MACE-MPA-0 (machine-learned potential) gives Zn₄RuTi₃ (P4/mmm, No. 123) a shear modulus (Hill average) of 47.46 GPa, a Young's modulus (Hill average) of 123.4 GPa, an elastic constant C11 of 168.2 GPa, an elastic constant C12 of 67.73 GPa, an elastic constant C13 of 80.78 GPa and an elastic constant C33 of 131.5 GPa.
WC gives NiTi₂Si₂ (P4/mbm, No. 127) a density of states within about 0.2 eV of the Fermi level of 0.583 states/eV per atom.
r2SCAN+SOC gives Al₃Ir₅ (Cmmm, No. 65) a density of states within about 0.2 eV of the Fermi level of 0.720 states/eV per atom.
r²SCAN gives Ca₃BAsO₃ (P6₃/mmc, No. 194) a volume of 17.0 Å³/atom.